Compound & Space group & Case & Method & Remark & Result & experiment \\
\hline
TaV4Mo & F-43m & neutral Mo-on-Ta antisite, 24-atom cell & PBEsol & - & average outward relaxation of the first-neighbor shell around the defect -0.008 angstrom; maximum atomic displacement in the host lattice 0.015 angstrom & - \\
Al$_{6}$GaPAs$_{6}$ & P1 & neutral aluminum monovacancy (V$_{Al}$) (site 2 of 6), cell size N$_{atoms}$ = 28 & PBEsol & - & calculated largest spacing between adjacent energy levels near the Fermi level 1.068 eV; calculated energy gap between occupied and unoccupied states 0.000 eV & - \\
6H-ZnS & P63mc & - & HSE06@PBE & - & calculated bandgap 3.4 eV & band gap 3.84 eV (6H) \\
AlTa & Cmmm & (010) facet, 10.5 Å thick film & PBEsol & doubtful: it includes the strain energy of another functional's geometry & γ$_{surf}$ 2.2 J m-2 & - \\
CsAuO & Cmcm & (100) surface, 8.7 Å film & PBEsol & - & calculated bandgap 1.1 eV & - \\
bixbyite Ga$_{2}$O$_{3}$ & - & hydrogen dopant on an oxygen site (H$_{O}$), 1/24 substitution & r²SCAN & - & substitution energy E$_{sub}$ 5.7 eV & - \\
SnSiGe$_{2}$ & Pm & gallium dopant on a silicon site (Ga$_{Si}$) (site 1 of 3), 1/6 substitution & PET-OMAD-S (machine-learned potential) & - & substitution energy E$_{sub}$ -0.1 eV & - \\
Rb$_{3}$CsH$_{4}$ & Pm$\bar{3}$m & neutral rubidium monovacancy (V$_{Rb}$), vs. pure elements, 32 atoms/cell & r²SCAN & doubtful: it includes the strain energy of another functional's geometry & ΔE$_{f}$ 3.0 eV & - \\